{"compound": "cubic scandium sesquioxide", "space_group": "Ia-3", "system": "nitrogen incorporated on the oxygen sublattice complexed with magnesium incorporated on the scandium sublattice (N_O–Mg_Sc), charge +1, C1 symmetry, local vibrational mode: the only one, mainly a stretch of O-N", "method": "HSE06 at r2SCAN's lattice", "remark": "its lab check passed, but had no case like this", "harmonic frequency [1/cm]": 1074}
{"compound": "aluminium nitride", "system": "zinc incorporated on the aluminum sublattice complexed with germanium incorporated on the aluminum sublattice (Zn_Al–Ge_Al), charge +1, spin 1/2, about C1 symmetry, nucleus: Ge with 4 N at 1.83 to 1.88 Å, part of the defect, 3.76 Å from the atom with the most spin", "method": "r2SCAN on HSE06 geometries", "e²qQ/h of ⁷³Ge [MHz]": 13.0, "net unpaired spin inside the atomic Voronoi polyhedron [electrons]": -0.001}
{"compound": "interstitial H at the (101) twin boundary in monoclinic HfO2", "system": "charge -1, one solute atom per 0.82 nm²", "method": "r2SCAN meta-GGA", "remark": "not checked against measurements; no finite-size charge correction", "segregation energy at the most stable site, relative to an interstitial site in bulk HfO2 (negative = favourable) [eV]": -0.41}
{"compound": "amorphous InGaZnO4 (cooled at 270 K/ps)", "system": "O atom (bonded to 1 Ga and 2 Zn; 3.00 Å from the defect) at an O vacancy with one H 2.1 Å away (charge -1; as H on metal; the missing O was bonded to 1 Ga and 3 Zn; the metals nearest to the vacant site are Ga at 1.7 Å, Zn at 1.8 Å, Zn at 2.0 Å, Zn at 2.6 Å and Zn at 2.7 Å)", "method": "LAK on r2SCAN geometries", "remark": "such values missed their lab check; a learned potential made the glass; it may ionize in a larger cell; metals trap two of the electrons, and in HSE06 such forms are almost never as stable as charge +1; includes a lasting rearrangement of the glass", "NQCC C_Q for ¹⁷O [MHz]": -4.06}
{"compound": "non-crystalline Ga-Zn oxide of metal composition Ga:Zn = 1:5", "system": "Zn atom (with a share of the trapped electrons; neighbours O at 2.01, 2.08 and 2.25 Å; nearest metal Zn at 2.52 Å; 2.78 Å from the defect) at interstitial H (charge -1; as a hydroxyl; nearest metals Zn at 2.5 Å, Zn at 2.5 Å, Zn at 2.8 Å, Zn at 2.9 Å and Ga at 3.0 Å)", "method": "HSE06 on r2SCAN geometries", "remark": "such values missed their lab check; a learned potential made the glass; metals trap two of the electrons, and in HSE06 such forms are almost never as stable as charge +1; includes a lasting rearrangement of the glass", "⁶⁷Zn NQCC (C_Q) [MHz]": -22.6, "η_Q": 0.35}
{"compound": "α-cristobalite SiO2(101) surface with 4.9 single silanol groups/nm²", "system": "reaction Y-O-H* + SiCl4 → Y-O-SiCl3* + HCl (next cycle's ligand exchange; following O-H* + YCp3 → O-Y(C5H5)2* + CpH and then O-Y(C5H5)2* + H2O → O-Y(C5H5)(OH)* + CpH and then O-Y(C5H5)(OH)* + H2O → O-Y(OH)2* + CpH; the grafted Y is bonded to three O and one OH of the surface), 1.63 nm² cell", "method": "RPBE//r2SCAN+rVV10", "remark": "not checked against measurements; a surface group had already gained or lost an atom, unlike in the equation; the starting fragment isn't quite the equation's", "ΔE_ads of the pre-reaction complex (negative when bound) [eV]": 0.05, "ΔE_rxn (separated reactants → separated products) [eV]": -0.50, "E(adsorbed products before desorption) − E(separated reactants) [eV]": -0.71, "energy cost of releasing the product molecule from the surface into the gas phase [eV]": 0.21}
{"compound": "non-crystalline In-Zn oxide of metal composition In:Zn = 1:2", "system": "O atom (of a hydroxyl; neighbours Zn at 2.01 Å (which has 3 O), In at 2.12 Å (5 O), In at 2.62 Å (7 O); H at 0.993 Å; 0.99 Å from the defect) at an O vacancy holding two H (charge +2; as one H on metal and a hydroxyl; the missing O was bonded to 1 In and 3 Zn; nearest metals Zn at 1.9 Å, Zn at 2.0 Å, In at 2.2 Å, Zn at 2.2 Å and Zn at 2.8 Å)", "method": "HSE06 on r2SCAN geometries", "remark": "such values missed their lab check; a learned potential made the glass; the sign means little, as η is near 1", "NQCC C_Q for ¹⁷O [MHz]": 4.81, "η_Q": 0.89}
{"compound": "gas-phase dissociative ionization e⁻ + MgPhCl → MgCl + Ph⁺ + 2 e⁻", "method": "B2GP-PLYP-D3(BJ)//ωB97X-D3(BJ)", "remark": "not checked against measurements", "thermochemical reaction threshold ΔE(0 K) [eV]": 11.27}
{"compound": "the reaction Sc(acac)3(g) + SiHCl3(g) → ScSi(s) + 9/2 C2H2(g) + 6 CO(g) + 5 H2(g) + 3 HCl(g)", "system": "acac: acetylacetonate", "method": "r2SCAN+rVV10//rev-vdW-DF2", "remark": "this method missed its lab check, putting depositions too far uphill", "reaction energy (electronic) [eV]": 29.22, "ΔG_rxn (200 °C, each gas at 1 bar) [eV]": 15.55, "ΔG_rxn (300 °C, each gas at 1 bar) [eV]": 13.15, "ΔG_rxn (400 °C, each gas at 1 bar) [eV]": 10.74}
{"compound": "surface reaction CH3C(CH2)O* + O* ⟶ CH3C(CH)O* + OH* on the W(110) slab", "method": "harmonic transition-state theory on RPBE//rev-vdW-DF2", "200 °C forward rate constant per site at unit coverages, log10(k/s⁻¹)": -0.8, "300 °C forward rate constant per site at unit coverages, log10(k/s⁻¹)": 1.6, "400 °C forward rate constant per site at unit coverages, log10(k/s⁻¹)": 3.3, "log₁₀(k_−1/s⁻¹), reverse step, per site with θ = 1 for each reacting adsorbate, T = 300 °C": 7.7}
{"compound": "hydrogen-terminated silicon (111) with one Si-H bond per top-layer atom", "system": "etch step (*Si)SiI3 + HI(g) → *SiH + SiI4(g) (HI breaking the last Si-Si back bond; once the site has reacted with 2 HI), 1.15 nm² cell", "method": "HSE06-D3(BJ)//r2SCAN+rVV10", "remark": "its k-points omit Γ, so the gap may be too wide", "calculated band gap of the thin slab before the reaction step, including surface states [eV]": 1.83, "highest occupied level of the slab relative to the vacuum level before reaction [eV]": -5.66, "vacuum-referenced lowest unoccupied eigenvalue of the slab prior to the step [eV]": -3.83}
{"compound": "non-crystalline In-Zn oxide of metal composition In:Zn = 1:5", "system": "Zn atom (bonded to 4 O at 1.94 to 2.01 Å) (the higher in coupling of 2 such), defect-free, quenched sample 6", "method": "LAK on r2SCAN geometries", "remark": "such values missed their lab check; a learned potential made the glass; the sign means little, as η is near 1", "⁶⁷Zn NQCC (C_Q) [MHz]": 19.2}
{"compound": "Os2Al3", "space_group": "I4/mmm", "system": "free-standing 1.42 nm thick (001) film, 10 atomic layers, both faces Al-terminated and cut 1.26 Å above the next Os layer, 300 K, current along [010]", "method": "PBEsol on rescaled r2SCAN geometries", "remark": "not checked against measurements", "ballistic conductance per unit width [G₀/nm]": 9.59, "conductance per unit cross-section in the ballistic limit [×10¹⁵ S/m²]": 0.525, "bulk-normalized ballistic conductance per area": 0.941, "CRTA conductivity divided by the bulk value at identical τ": 1.09}
{"compound": "CO adsorbed on bare monoclinic ZrO2(001)", "system": "coverage 0.93 per nm², intact", "method": "r2SCAN+rVV10", "remark": "the surface is metastable, as it has a lower form; a bond of the surface opens", "shortest C(adsorbate)-Zr(surface) bond length [Å]": 2.25, "shortest O(adsorbate)-Zr(surface) bond length [Å]": 2.12, "shortest C(adsorbate)-O(surface) bond length [Å]": 1.31, "largest adsorption-induced change in C-O bond length [Å]": 0.142}
{"compound": "reaction Ir(Me-amd)(CO)2* → Ir(Me-amd)(CO)* + CO* on Ir(111) precovered with 11.2 Al per nm²", "system": "1.61 nm² cell, Me-amd: N,N'-dimethylacetamidinate", "method": "harmonic transition-state theory on rev-vdW-DF2", "remark": "this method missed its lab check on clean surfaces' barriers; the barrier may be far too high, as the path may not begin at the reactant's lowest pose; the surface itself rearranges; the search may have missed a lower arrangement of the layer; may be too fast, as any rise to the separated fragments isn't counted", "reactive sticking coefficient at 300 °C (log10)": 0.0}
{"compound": "HfZrO4", "space_group": "Pc", "system": "Ta on Hf's site next to Y on Zr's site, polar orthorhombic phase, Hf and Zr in alternate (001) planes, charge +1, spin 1/2, about C1 symmetry", "method": "PBEsol on HSE06 geometries", "remark": "a lower, rearranged state exists", "combined contribution of all hafnium atoms to the net spin magnetisation [electrons]": -0.02, "combined contribution of all oxygen atoms to the net spin magnetisation [electrons]": 1.03, "combined contribution of all tantalum atoms to the net spin magnetisation [electrons]": 0.00, "combined contribution of all yttrium atoms to the net spin magnetisation [electrons]": 0.00, "combined contribution of all zirconium atoms to the net spin magnetisation [electrons]": -0.01}
{"compound": "H2 on the (321) surface of molybdenum precovered with 7.2 chlorine atoms per nm²", "system": "1.11 nm² cell", "method": "rev-vdW-DF2", "shortest adsorbate-to-substrate H–Mo bond distance [Å]": 1.93, "d(H–H) in the adsorbate [Å]": 0.85}
{"compound": "gaseous NbCl4(NHtBu)", "system": "name: (tert-butylamido)tetrachloroniobium", "method": "ωB97M-V//ωB97X-D3(BJ)", "weight of Nb-centered 4d orbitals in the relaxed anion's excess-electron orbital [%]": 73, "weight of Cl-centered 3p orbitals in the relaxed anion's excess-electron orbital [%]": 17, "contribution from outside the free atoms' occupied shells to the extra electron's orbital in the optimised anion [%]": 6, "r_rms of the extra electron's orbital in the relaxed anion [Å]": 1.6}
{"compound": "β-Si3N4(0001) with NH2 and NH coverages of 6.0 and 6.0 nm⁻²", "system": "band of the N-H stretch of hydrogen-bonded NH bonded to two Si (one mode per cell) at the reacting site after the step N-HfCl(NH2)2* + NH3 → N-Hf(NH2)3* + HCl (earlier: HfCl4 binds at N-H and loses Cl as HCl, then NH3 replaces the grafted group's Cl with NH2, releasing HCl (twice)), 1.5 nm² cell", "method": "GGA-PBEsol", "remark": "such values missed their lab check in r2SCAN+rVV10; the product may have lower forms", "harmonic vibrational frequency [1/cm]": 2979}
{"compound": "the reaction Ru(EtCp)(dmpd)(g) + 15 O2(g) → Ru(s) + 14 CO2(g) + 8 H2(g) + 2 H2O(g)", "system": "dmpd: 2,4-dimethylpentadienyl", "method": "optB88-vdW//rev-vdW-DF2", "remark": "this method missed its lab check, putting depositions too far uphill", "reaction energy (electronic) [eV]": -59.43, "ΔG_rxn (200 °C, each gas at 1 bar) [eV]": -64.89, "ΔG_rxn (300 °C, each gas at 1 bar) [eV]": -65.80, "ΔG_rxn (400 °C, each gas at 1 bar) [eV]": -66.75}
{"compound": "amorphous In-Ga-Zn oxide (In:Ga:Zn = 2:3:1)", "system": "O atom (bonded to 4 In; 2.59 Å from the defect) at an O vacancy holding one H (charge +1; as H on metal; the missing O was bonded to 3 In and 1 Ga; nearest metals In at 2.3 Å, In at 2.4 Å, Ga at 2.4 Å, In at 2.5 Å and Ga at 2.8 Å)", "method": "r2SCAN meta-GGA", "remark": "not checked against measurements; a learned potential made the glass; without the cell's charged background, about 0.2 eV higher per unit of positive charge; with the core hole its sign may differ", "initial-state chemical shift of the O 1s binding energy from its mean in the defect-free film [eV]": 0.11, "change in the atom's initial-state O 1s binding energy on introducing the defect [eV]": -0.11}
{"compound": "A-lanthanum sesquioxide", "system": "antimony incorporated on the lanthanum sublattice (Sb_La), charge +1, spin 1/2, about C3v symmetry, nucleus: O with 4 La at 2.35 to 2.48 Å, 3.99 Å from the atom with the most spin", "method": "r2SCAN on HSE06 geometries", "remark": "this charge is never the stable one; in a test radical the isotropic part was over 25% off the all-electron value", "¹⁷O isotropic hyperfine coupling constant [MHz]": -2.16, "¹⁷O dipolar hyperfine coupling T (A∥ = a_iso + 2T) [MHz]": -1.39}
{"compound": "amorphous SrTiO3", "system": "reaction Sr-O + HCl → Sr-Cl + H-O of one molecule with one Sr-O bond, lowest found in a search over such bonds", "method": "r2SCAN+rVV10", "remark": "this method missed its lab check on reaction energies; a learned potential made the glass; the search is unsure in glasses with a metal; the attacked bond doesn't fully break", "energy of reaction from the separated gas molecule and glass, negative when energetically favored [eV]": -2.09}
{"compound": "exit-channel complex of the protolysis TaF5(g) + HBr(g) → TaBrF4(g) + HF(g)", "system": "singlet", "method": "ωB97X-D3(BJ)", "H–F separation for the bond created by the reaction [Å]": 0.95, "H-F Mayer bond order (bond formed by the reaction)": 0.88}